DFT results

- CrGe2 (Pnma): r²SCAN bulk elastic modulus 156 GPa
- Nb₃Te (#223): PET-OMAD-S (machine-learned potential) bulk elastic modulus 173 GPa
- ordered InAs₀.₄Sb₀.₆ (#44): GGA-PBEsol bulk elastic modulus 47 GPa
- La₃Al₃Ga₂SnO₁₄ (#150): MACE-MPA-0 (machine-learned potential) bulk elastic modulus 126 GPa
- MnFe₂PtNi₄ (#38): MACE-MPA-0 (machine-learned potential) bulk elastic modulus 179 GPa
- Pt₂AuCu (#166): PET-OMAD-S (machine-learned potential) bulk elastic modulus 210 GPa
- Mn2VB4 (P1): SevenNet-0 (machine-learned potential) bulk elastic modulus 211 GPa
- Li₂PbGeSe₄ (#121): SevenNet-l3i5 (machine-learned potential) bulk elastic modulus 27 GPa
- InVO₄ (#88): r²SCAN bulk elastic modulus 166 GPa; vs expt.: InVO4 (CrVO4-type, Cmcm): bulk modulus 69 GPa
- CuAgAl₂S₂Te₂ (#1): r²SCAN bulk elastic modulus 62 GPa
- Ta₂NbSe₆H₃ (#8): HSE06+D3 bulk elastic modulus 47 GPa
- BaCaZnP₂ (#36): PET-OMat-S (machine-learned potential) bulk elastic modulus 48 GPa